{"formula": "gaseous YH(NEtMe)2", "case": "name: bis(ethylmethylamido)hydridoyttrium", "xc": "binary-encounter-Bethe (BEB) theory on Hartree-Fock orbitals with an ωB97M-V threshold", "remark": "not checked against measurements", "k_ion (Maxwellian electrons, kBT = 2 eV) [m³/s]": 1.1e-15, "k_ion (Maxwellian electrons, kBT = 3 eV) [m³/s]": 6.9e-15, "k_ion (Maxwellian electrons, kBT = 5 eV) [m³/s]": 3.9e-14, "k_ion (Maxwellian electrons, kBT = 10 eV) [m³/s]": 1.9e-13}
{"formula": "hexafluoroacetylacetone (enol) adsorbed on fluorinated monoclinic ZrO2(-111), with 18.0 F per nm²", "case": "coverage 0.75 per nm², intact", "xc": "ωB97M-V//r2SCAN+rVV10", "remark": "not checked against measurements; the surface is metastable, as it has a lower form; a bond of the surface opens", "adsorption energy E_ads (negative = exothermic) [eV]": -1.07}
{"formula": "N replacing O near the interface of an amorphous HfO₂ layer on amorphous InGa₃Zn₂O₈", "case": "a-InGa₃Zn₂O₈ side, 2.3 Å from interface 1, local coordination 2 Ga + 1 In", "xc": "HISS", "remark": "one site in one model; includes a wider rearrangement of the stack; not converged with the cell's size; the same calculation in HSE06 missed its lab check", "+1/0 trap level above the valence band edge of amorphous InGa₃Zn₂O₈ [eV]": 2.67}
{"formula": "hydroxylated bixbyite In₂O₃(111) surface with 3.4 bridging OH groups per nm²", "case": "O atom (in C4H13N2OSn; bonded to H and Sn) of the adsorbed product of the step O-Sn(NMe2)3* + H2O → O-Sn(NMe2)2(OH)* + HNMe2 (earlier: Sn(NMe2)4 binds at O-H and loses NMe2 as HNMe2), at a coverage of 0.56/nm²", "xc": "r2SCAN+rVV10", "remark": "the product may have lower forms", "d_O-H [Å]": 0.96, "d_O-Sn [Å]": 2.02, "Δz above the uppermost heavy atom of the adsorbate-free surface [Å]": 3.4}